ferberite (FeWO4) [P2/c], +1% uniaxial strain along [001] by PBEsol => calculated band gap Eg 0.00 eV